First-principles data

Crystal & Space group & Case & Theory & Remark & Formation enthalpy [eV] \\
\hline
t-ZrO$_2$ & - & neutral zirconium interstitial, O-rich case, periodic cell with 24 atoms & LDA & doubtful: it includes the strain energy of another functional's geometry & 13.1 \\
monoclinic InGa$_3$AlAs$_5$ & No. 8 & neutral gallium vacancy (site 3 of 3), relative to the pure elements, supercell of 30 atoms & r2SCAN & doubtful: it includes the strain energy of another functional's geometry & 3.9 \\